compound & space group & system & functional & remark & result & expt. \\
\hline
Ge$_4$SSe$_2$Te & Pm & -2% (001) biaxial strain & DFT-r2SCAN & - & m$_h$* (harmonic average over directions) 0.362 m0 & - \\
BiSbSe$_2$ & P3m1 & lattice fixed to that of BiSbTe$_2$ & PBE+D3 & - & average DOS within approximately ±0.4 eV of the Fermi level 0.155 states/eV per atom & - \\
ScB$_3$N$_4$ & P3m1 & - & DFT (LDA) & - & average electronic part of the relative permittivity 7.158; isotropically averaged refractive index n(λ → ∞) 2.675 & - \\
cadmium metastannate & C2/m & +1.2% [010] uniaxial strain & MACE-MPA-0 (machine-learned potential) & - & average volume per atom 14.2 Å3/atom & - \\
ZrMoS5 & Pm & - & DFT-PBE & - & average volume per atom 24.4 Å3/atom & - \\
ordered Si$_{0.5}$Ge$_{0.25}$Sn$_{0.25}$ & P$\bar{4}$m2 & +1.6% [110] uniaxial strain & PET-OMAD-S (machine-learned potential) & - & strain energy 1.351 meV atom⁻¹; stress along the uniaxial loading direction (positive for tension) 1.148 GPa & - \\
CoAuB$_2$ & Amm2 & - & MACE-MPA-0 (machine-learned potential) & - & average volume per atom 10.1 Å3/atom & - \\
Bi$_2$FeInO$_6$ & R3 & - & DFT-r2SCAN & - & magnetic moment 0.50 μ_B/atom & - \\
SrCaScReO$_6$ & F$\bar{4}$3m & - & LAK & - & calculated band-gap energy 0.00 eV & - \\
hafnium monocarbide & P6$_3$mc & - & DFT-PBE & - & m$_h$* (harmonic average over directions) 0.944 m0 & - \\
CdMnTe2 & Cmmm & - & DFT-PBE & - & maximum site-projected spin moment 4.060 μ_B & - \\
ZrWMo$_2$N$_4$ & P2/m & [010] axis strained by +3%, remaining dimensions unchanged & DFT-PBEsol & - & average DOS within approximately ±0.2 eV of the Fermi level 0.460 states/eV per atom; strain energy 14.62 meV atom⁻¹; stress along the uniaxial loading direction (positive for tension) 14.65 GPa & - \\
Zr4CN3 & Pm-3m & - & PET-OMat-S (machine-learned potential) & - & speed of sound (longitudinal, polycrystalline) 7.863 km/s; transverse elastic wave velocity in the polycrystal 4.604 km/s; Debye temperature Θ$_D$ from the average sound velocity 657.4 K & - \\
niobium mononitride & P6$_3$mc & - & DFT-r2SCAN & doubtful & energy relative to the rock-salt phase 200.8 meV atom⁻¹ & - \\
Al$_2$PBi & R3m & - & DFT-PBE & - & crystallographic density D$_x$ 4.609 g cm⁻³; average nearest-neighbor distance 2.492 Å; lattice parameter a 4.201 Å; unit-cell parameter c 20.79 Å; ⟨d$_{NN}$⟩ (Bi site, 4-fold coordination) 2.692 Å & - \\
Si3C2 & Imm2 & - & DFT-PBE & - & lattice parameter a 2.854 Å; b-axis lattice constant 2.885 Å; unit-cell parameter c 29.80 Å; crystallographic density D$_x$ 2.931 g cm⁻³; average nearest-neighbor distance 1.971 Å; shortest Si–neighbor distance in the first coordination shell 1.831 Å & - \\
ordered NiGe$_{0.25}$Si$_{0.75}$ & Pm & -2% (001) biaxial strain & DFT-PBEsol & - & largest Ge–ligand distance in the first coordination shell 2.665 Å; strain perpendicular to the (001) plane 2.321 % & - \\
potassium niobium oxide & Pm$\bar{3}$m & [111] axis strained by -2.4%, remaining dimensions unchanged & rev-vdW-DF2 & doubtful & m$_h$* (harmonic average over directions) 1.449 m0 & - \\
ordered InSe$_{0.75}$S$_{0.25}$ & P3m1 & - & PET-OMAD-S+D3(BJ) (machine-learned potential) & - & Voigt–Reuss–Hill shear modulus 17.29 GPa; E$_{VRH}$ 44.70 GPa; single-crystal elastic constant C11 67.60 GPa; single-crystal elastic constant C12 27.11 GPa; single-crystal elastic constant C13 18.34 GPa; single-crystal elastic constant C33 61.55 GPa & - \\
LaGaGe & P$\bar{6}$m2 & - & MACE-MPA-0 (machine-learned potential) & - & K$_0$ 67 GPa & - \\
GeSi$_{13}$ & Cm & -1.5% (001) biaxial strain & GFN1-xTB (tight binding) & - & calculated band-gap energy 0.23 eV & - \\
Cu$_2$InAlO$_4$ & R$\bar{3}$m & +3% [0001] uniaxial strain & DFT-PBEsol & doubtful & stress along the uniaxial loading direction (positive for tension) 10.93 GPa & - \\
AgCdCoF$_6$ & P$\bar{3}$1c & - & PBE+U & - & heat of formation -2.05 eV atom⁻¹ & - \\
Fe$_2$CO & R$\bar{3}$m & FM ordering & DFT-PBEsol & - & average DOS within approximately ±0.4 eV of the Fermi level 0.857 states/eV per atom; spin polarization near the Fermi level -71.51 %; maximum site-projected spin moment 1.854 μ_B & - \\
Al$_2$Pb & P$\bar{3}$m1 & - & PET-MAD-S 1.6 (machine-learned potential) & - & lowest zone-centre optic mode frequency (negative when imaginary) 18.73 cm-1 & - \\
Sn$_3$CGe$_2$ & P3m1 & - & DFT (LDA) & doubtful & average DOS within approximately ±0.2 eV of the Fermi level 0.111 states/eV per atom & - \\
CaMg$_2$PBi & P3m1 & +3.6% (11$\bar{2}$0) biaxial strain & WC & - & average volume per atom 26.7 Å3/atom & - \\
In$_2$GaAlO$_6$ & R3 & +2.25% [1$\bar{1}$00]/[0001] shear strain & SevenNet-0 (machine-learned potential) & - & strain energy 0.998 meV atom⁻¹; τ 1.279 GPa & - \\
Zr$_3$GeO$_8$ & I$\bar{4}$2m & +1% [110] uniaxial strain & DFT-PBE & - & mean transverse strain ε$_{trans}$ -0.307 % & - \\
Co3Cu3Sn2 & R3m & - & DFT (LDA) & - & average DOS within approximately ±0.2 eV of the Fermi level 0.877 states/eV per atom; spin polarization near the Fermi level -44.00 %; maximum site-projected spin moment 1.252 μ_B & - \\
ordered CrS$_{0.5}$Se$_{0.5}$ & P3m1 & lattice fixed to that of Mn$_2$SSe & PW91 & - & average DOS within approximately ±0.2 eV of the Fermi level 0.716 states/eV per atom; mean carrier speed at the Fermi energy 2.742 10⁵ m/s; spin polarization near the Fermi level 100 %; maximum site-projected spin moment 3.471 μ_B & - \\
α-MnS & Fm-3m & - & DFT-PBE & not the ground state & single-crystal elastic constant C12 24.16 GPa; single-crystal elastic constant C44 37.19 GPa; maximum site-projected spin moment 3.965 μ_B; Poisson's ratio (Voigt–Reuss–Hill average) 0.203; speed of sound (longitudinal, polycrystalline) 4.951 km/s; transverse elastic wave velocity in the polycrystal 3.023 km/s & C12 = 74 GPa (NaCl structure), C44 = 52 GPa (NaCl structure), ordered moment = 5 μB (α, for Mn, 4.2 K) \\